Compound, Symmetry, Case, Theory, Remark, Result
tin ditelluride, R-3m, "2D slab, 1 layer", SCAN+rVV10, -, work function 4.97 eV
RhAu3Cu4 (100) surface, C2/m, 4.0 Å film, DFT (PBEsol), -, work function 5.17 eV
Y4HfRh5, P4/mmm, -, r2SCAN meta-GGA, -, volume 19.4 Å³ per atom
SrCuSb, P63/mmc, -, HSEsol, -, volume 25.4 Å³ per atom
Sc2RuCo (110) surface, P4/mmm, 11.1 Å film, HSE06 hybrid DFT, doubtful, density of states within about 0.2 eV of the Fermi level 0.512 states/eV per atom
ZnAlSbTe (11-20) surface, R3m, 4.3 Å film, LAK, -, ionization potential 5.41 eV
K2Pd2CoS4, Fmmm, -, HSE06 hybrid DFT, -, largest spin moment on one atom 1.086 μB
AgTeO3, P21/m, "Hg-on-Ag substitution (6-fold site), 1 in 8", HSE06 hybrid DFT, -, substitution energy 1.21 eV
Hf2SnS3Se3, P3m1, "In-on-Sn substitution, 1 in 4", MACE-MPA-0+D3(BJ) (machine-learned potential), -, substitution energy 0.11 eV
Zr3Ti3Ge2Si, P31m, -, r²SCAN+D3(BJ)-ATM, -, density of states within about 0.4 eV of the Fermi level 0.638 states/eV per atom
ZrTa2C3 (001) surface, I4/mmm, 20.3 Å film, DFT (PBEsol), -, surface energy 1.87 J/m²
MnGeO3, C2/c, "(001) surface, 7.7 Å film", HISS, not the ground state, electron affinity 3.92 eV
UCu2Si2, P4/nmm, -, DFT (PBEsol), -, lattice constant a 3.996 Å; lattice constant c 9.520 Å
YC3O6H3, R3m, "neutral C vacancy defect, 26-atom cell, from the pure elements", DFT (PBEsol), -, defect formation energy 4.75 eV
Nb5S2 (110) surface, I4/mmm, 11.8 Å film, HSE06 hybrid DFT, -, work function 4.11 eV
MgSc2Sn2, P4/mbm, -, DFT (PBEsol), -, lowest optical phonon at the zone centre (negative if imaginary) 93.24 cm⁻¹
ScInN2, Pm, "Si-on-In substitution (site 1 of 3), 1 in 6", DFT (PBEsol), -, substitution energy -0.42 eV
Ni4Cu3In3, P-3m1, "Au substituting for Cu (6-fold site), 1 in 9", r2SCAN meta-GGA, -, substitution energy -0.28 eV
Rb2ZrBr6 (111) surface, Fm-3m, 12.3 Å film, DFT (PBEsol), -, ionization potential 6.30 eV
H2Cd2O3, -, "neutral H vacancy defect in a sheet, 28-atom cell, from the pure elements", r²SCAN+D4, -, defect formation energy 2.86 eV
Ta5Nb6Pd, Immm, -, DFT (PBEsol), -, elastic Debye temperature 252.4 K
Pb4SSe3 (010) surface, C2/m, 4.3 Å film, HSE06 hybrid DFT, -, surface energy 0.18 J/m²
AlB2-type vanadium diboride, P6/mmm, -, HSEsol, -, density of states within about 0.4 eV of the Fermi level 0.282 states/eV per atom
Zr3N2S, P63/mmc, "C substituting for S, 1 in 6", PET-OMAD-S (machine-learned potential), -, substitution energy 2.59 eV